DFT results

TiN(001)/a-HfO2/TiN(001) MIM structure, N atom (bonded to 4 Ti at 2.05 to 2.12 Å and 1 Hf at 2.17 Å; 2.2 Å from the defect's centre; in the electrode's outer plane) at a Ti vacancy (in the electrode's outer plane) in a stack | PBEsol ΔSCF on r2SCAN geometries (remark: atoms' shifts narrowly missed their lab check; one small model of the interface; the stack has a lower, rebuilt form) | core-level N 1s binding energy (from the Fermi level, calibrated to one measured line): 396.96 eV | core-level N 1s binding-energy shift (relative to the mean line inside the electrode without the defect): -0.40 eV | initial-state part of the N 1s shift (relative to the mean line inside the electrode without the defect): -0.50 eV | final-state (screening) part of the N 1s shift (relative to the mean line inside the electrode without the defect): 0.10 eV
aqueous oxidation of the Ge-Ge bond of GeH-Ge at a corner of a ten-atom cage cut from germanium and capped with H, as on a (111) face (a cluster model of germanium) by H2O2, 3 extra explicit waters, c(etchant) = 1 mol/L, oxidation in one step | ωB97M-V/C-PCM//B3LYP-D4 (remark: this method missed its lab check) | Gibbs energy of the reactant complex relative to the separated reactants (25 °C): 46.7 kJ/mol | Gibbs energy of the product complex relative to the separated reactants (25 °C): -290.9 kJ/mol
single Pt-for-Si substitution 5.1 Å under the mixed Si–Ti termination of Ti5Si3(0001) | rev-vdW-DF2 (remark: this method missed its lab check on pure metals) | substitution energy (Pt taken from solid Pt, Si returned to solid Si): 0.46 eV
amorphous indium-zinc oxide (2:1 In:Zn), hydroxyl's O at two interstitial H from a split H2 (charge 0) | LAK on r2SCAN geometries (remark: such values missed their lab check; a learned potential made the glass) | size of the quadrupole coupling C_Q of ¹⁷O (mean over 4 sites): 4.42 MHz | size of the quadrupole coupling C_Q of ¹⁷O (lowest of 4 sites): 2.83 MHz | size of the quadrupole coupling C_Q of ¹⁷O (highest of 4 sites): 5.48 MHz | scatter (1σ) of the size of the quadrupole coupling C_Q of ¹⁷O (over 4 sites): 1.14 MHz
iridium in Fm-3m, randomly placed Pt atoms on Ir sites, N_defects/N_sites = 5.8/100 | PBEsol | typical distance from Pt to the nearest Pt: 3.47 Å | typical distance from Pt to the nearest Ir: 2.72 Å | typical distance from Ir to the nearest Ir: 2.69 Å
Si2Cl6 adsorbed on Si-terminated C54-TiSi2(111) precovered with 8.8 Si per nm², 1.36 nm² cell | rev-vdW-DF2 | net Bader charge on the adsorbate: -0.09 e | work function change on adsorption: 0.03 eV | highest harmonic wavenumber of the adsorbate: 577 cm-1
gas-phase adduct of TiBr4 with CH3SH preceding protonolysis to Ti(CH3S)Br3 and HBr, singlet state | PW6B95-D3(BJ)//ωB97X-D3(BJ) (remark: not checked against measurements) | enthalpy at 298 K relative to the separated reactants: -35.3 kJ/mol
monoclinic (P21/c) HfO2 with La on 3.12% and Y on 3.12% of cation sites and compensating vacancies on 1.56% of O sites, fully relaxed, single Hf30LaYO63 SQS | HSE06 on r2SCAN+rVV10 geometries (remark: not checked against measurements) | highest filled level relative to the polar Pca21 phase's (aligned at the anions): 0.05 eV | lowest empty level relative to the polar Pca21 phase's (aligned at the anions): 0.08 eV